Calculated properties

formula  space group  system  method  remark  result
the reaction SiF3N(CH3)2* → SiF2N(CH3)2* + F* on Si-terminated NbSi2(10-12)  -  -  r2SCAN+rVV10//rev-vdW-DF2  the same calculation in rev-vdW-DF2 missed its lab check; the saddle has no imaginary mode on a rigid slab; the surface itself rearranges; DFT didn't follow the whole path  activation energy from the adsorbed reactant 0.63 eV; energy of the activated complex relative to the reactant in the gas phase 0.01 eV
Zn + Sn system (two neutral atoms in free space)  -  spin treatment: unrestricted, state: lowest found  scalar-relativistic r2SCAN  spin-contaminated, so the true ground state's may differ  N_α − N_β at R = 0.35 Å 0.00
rutile TiO2 with 2 Ga for Ti and 1 O vacancy in 8 formula units  -  lowest arrangement found, (110) film at -2% biaxial strain, space group Cm, the ideal rutile cell's axes a ≤ b  PBEsol on r2SCAN+rVV10 geometries  not checked against measurements; for one orientation of the dopants  average Born effective charge of Ga along the a axis 3.19 e; mean Born effective charge Z*_bb of Ga 3.19 e; avg. Ga Born effective charge (BEC, cc component) 3.93 e; average Born effective charge of Ti along the a axis 5.69 e; mean Born effective charge Z*_bb of Ti 5.69 e; avg. Ti Born effective charge (BEC, cc component) 6.44 e
the reaction cyclo[C(CH3)(SiI)CHCHCHCH]* → (MeCp)* + SiI* on Si-terminated ZrSi2(021) (axes c < a < b)  -  -  rev-vdW-DF2  -  breaking C-Si bond distance at the TS 2.30 Å; absolute value of the transition-state imaginary frequency, frozen slab 142 cm⁻¹; q_Bader(ads) at the TS -0.70 e; ΔE_ZPE‡ for the forward reaction -0.05 eV
wz-AlN:Mg,Sn with 4.17% Mg and 4.17% Sn as percentages of all cation sites  -  cell and ions relaxed to zero stress, single Al44Mg2Sn2N48 SQS cell  r2SCAN+rVV10  -  mean Z*_⊥(Al), perpendicular to c 2.54 e; mean Z*_zz of Al (z ∥ c) 2.69 e; mean Z*_⊥(Mg), perpendicular to c 1.82 e; mean Z*_zz of Mg (z ∥ c) 1.91 e; mean Z*_⊥(Sn), perpendicular to c 3.12 e; mean Z*_zz of Sn (z ∥ c) 3.43 e
CaF2-type CoSi2  -  migration of the Ag_Co–V_Co pair, path: the lowest for long-range travel  RPBE  not checked against measurements  lowest principal component of the activation elastic dipole tensor, transition state minus the orientation average of the ground state (positive if the crystal expands) 2.8 eV; second-largest eigenvalue of the migration dipole tensor P_sad − ⟨P_gs⟩, ground state averaged over its orientations, positive sign for dilation 5.1 eV; largest principal value of the saddle-point elastic dipole tensor relative to the orientationally averaged ground-state dipole tensor (positive for lattice expansion) 8.6 eV
wz-AlN:Ca,Hf with 16.7% Ca and 16.7% Hf as percentages of all cation sites  -  (0001) epitaxial film, -2% biaxial strain, alloy modeled by one Al32Ca8Hf8N48 SQS  r2SCAN+rVV10  this method missed its lab check  thickness-extensional coupling factor squared, k_t² 5.9 %
α-AlF3(01-12) with one extra AlF3 formula unit  -  reaction Al* + 3 F* + 2 Sn(acac)2(g) → AlF(acac)2(g) + 2 SnF(acac)(g) at the added Al atom (originally bonded to 5 F), 1.92 nm² supercell  r2SCAN+rVV10  this method missed its lab check on which materials etch  ΔE_rxn per atom removed (overall reaction) 1.95 eV
bare AlN(10-10)  -  etch step HBr(g) → Br (on 1 Al) + H (on 1 N) (HBr splitting its H-Br bond, starting over Al and N), 0.93 nm² cell  r2SCAN+rVV10  -  calculated E_g of the thin slab before reaction, surface states included 3.12 eV; calculated thin-slab energy gap with the products still on the surface, taking surface states into account 2.97 eV
a-Al2O3 with a surface OH coverage of 7.2 per nm²  -  reaction Si(nPr)Cl3 → Si(nPr)Cl2* + Cl* (Si(nPr)Cl3 = trichloro(propyl)silane), surface cell area 1.11 nm²  r2SCAN+rVV10  not checked against measurements; one patch of a glass that a learned potential made; the slab has a lower form  adsorbed-product state energy with respect to the isolated reactants -0.48 eV
vitreous Hf2Si2O5N2  -  reaction Hf-O + HF → Hf-F + H-O of one molecule with one Hf-O bond, at one 1.89 Å bond picked as typical, with the attacked Hf bonded to 3 O and 2 N, and the leaving O to 1 Si and 1 Hf at an angle of 157° to the bond, at the transition state  r2SCAN+rVV10  a learned potential made the glass; the attacked bond doesn't fully break  atoms-in-molecules (AIM) charge on the Hf undergoing attack 2.58 e; atoms-in-molecules (AIM) net charge of the leaving oxygen -1.44 e; q_Bader(F of the molecule) -0.76 e; Bader charge q(H) of the transferred atom 0.68 e
bulk solid In2O3  Ia-3  etch reaction 1/2 In2O3(s) + 3 HCl(g) + NMe3(g) → InCl3(NMe3)(g) + 1.5 H2O(g)  RPBE//r2SCAN+rVV10  only r2SCAN+rVV10 has a lab check's verdict; the last uptake includes an O atom's return to its site  ΔE_rxn per atom removed (overall reaction) -2.19 eV